Computed values

According to DFT (PBEsol), LaLuAl2O6 in P4/nbm has a calculated bandgap of 3.43 eV.

According to DFT (PBEsol), InScO$_3$ in No. 155 (shear strain of +1.5% between the [1$\bar{1}$00] and [0001] directions) has an average nearest-neighbor distance of 2.093 angstrom, a shortest bond length from In to its first coordination sphere of 2.117 angstrom and a maximum first-shell bond length around indium of 2.287 angstrom.

According to HSE06 hybrid DFT, a sheet of ZrTiSnSe6 has an ionisation energy of 6.04 eV.

At the DFT (PBE) level, Mg2CdZn3O6 in Cm (remark: doubtful: the differences between the cells may be largely numerical noise or rounding) shows a hole eff. mass (directional harmonic avg.) of 0.719 m_e.

At the PBEsol+U level, SnSiO4 in Cmmm shows a minimum optical phonon frequency ω$_{min}$ at the Γ point (imaginary modes negative) of 109.2 cm-1.

At the DFT (PBE) level, a two-dimensional crystal of MnFeBr$_4$ shows an electronic DOS g(E$_F$) of 0.769 states/eV per atom, a spin polarization ratio near the Fermi energy of -100 % and a max. atomic spin moment m$_s$ of 4.385 μ_B.

At the DFT (PBEsol) level, TiNbN$_2$ in No. 123 (under uniaxial strain of -0.5% in the [001] direction) shows a volume per atom of 9.9 Å³ per atom.

According to r2SCAN meta-GGA, HfZrTi$_2$O$_8$ in No. 8 (remark: doubtful) has a hole eff. mass (directional harmonic avg.) of 5.105 m_e.

At the rigid-ion Morse (force field) level, SnSi2O6 in C2/c (-0.5% biaxial strain in the (100) plane) shows an E$_{strain}$ of 0.513 meV atom⁻¹ and a ⟨σ$_∥$⟩ (tension positive) of -1.357 GPa.

According to DFT (PBE), Ba2TiPbO6 in P4/mmm has a volume per atom of 14.7 Å³ per atom.

At the DFT (PBE) level, Mg2CdZnSe4 in Pm (+2% uniaxial strain along [100]) shows a maximum first-shell bond length around selenium of 2.702 angstrom and a strain averaged over the two transverse directions of -0.566 %.

At the r2SCAN meta-GGA level, SrSnPb$_2$ in No. 123 (P = 0.5 GPa) shows an a of 4.938 angstrom, a unit-cell parameter c of 4.938 angstrom, a ρ of 8.563 g/cm3 and an average nearest-neighbor distance of 3.491 angstrom.

According to DFT (PBEsol), LuFe$_6$Ge$_3$Si$_3$ in No. 187 (FM state) has a volume per atom of 12.7 Å³ per atom.

At the DFT-LDA level, B$_2$NP in No. 187 shows a calculated direct band gap of 0.348 eV.

According to DFT (PBEsol), AuCuSn$_8$ in No. 21 (under uniaxial strain of -2% in the [100] direction) (remark: doubtful) has a density of states N(E) averaged over approximately E$_F$ ± 0.2 eV of 0.434 states/eV per atom.

According to SevenNet-0 (machine-learned potential), Fe$_2$Co$_3$Ni$_3$ in No. 99 has a bulk modulus B of 153 GPa.

At the DFT-LDA level, Ge$_2$As$_2$Te$_5$ in No. 164 (+1.2% (0001) biaxial strain) shows an E$_{strain}$ of 2.193 meV atom⁻¹ and a ⟨σ$_∥$⟩ (tension positive) of 1.154 GPa.

According to PBE+D3(BJ), WMo3S8 in P-6m2 (+0.75% uniaxial strain along [11-20]) has an a of 3.151 angstrom, a unit-cell parameter c of 24.14 angstrom, a ρ of 5.796 g/cm3, an average nearest-neighbor distance of 2.399 angstrom, a shortest bond length from W to its first coordination sphere of 2.404 angstrom and a maximum first-shell bond length around tungsten of 2.411 angstrom.

At the DFT (PBE) level, cubic perovskite NaTaO$_3$ (under uniaxial strain of -3% in the [001] direction) shows a minimum optical phonon frequency ω$_{min}$ at the Γ point (imaginary modes negative) of -145.8 cm-1.

According to DFT (PBE), Pb2GaSbO6 in P4/mmm (-2% biaxial strain in the (100) plane) has an E$_{strain}$ of 9.964 meV atom⁻¹ and a ⟨σ$_∥$⟩ (tension positive) of -6.112 GPa.

At the DFT (PBE) level, Ga4P3As in Amm2 shows a hole eff. mass (directional harmonic avg.) of 0.212 m_e.

According to DFT (PBE), cubic Rb$_2$Se (+1.6% (110) biaxial strain) has a ρ of 3.043 g/cm3, an average nearest-neighbor distance of 3.515 angstrom, a shortest bond length from Rb to its first coordination sphere of 3.515 angstrom, a maximum first-shell bond length around rubidium of 3.562 angstrom and a strain perpendicular to the (110) plane of -1.326 %. When unstrained Rb2Se (Fm-3m) is measured, the density is 3.22 g/cm³.

According to r2SCAN meta-GGA, Cs$_2$SiBrI$_5$ in No. 107 has a volume per atom of 42.2 Å³ per atom.

According to EAM (force field), Fe$_5$Co$_2$PdNi$_2$ in No. 123 (remark: doubtful: it relaxed to a cell whose proportions differ from the given one's by over 8%) has a single-crystal elastic constant C44 of 108.4 GPa and a polycrystalline Poisson's ratio ν (Hill average) of 0.348.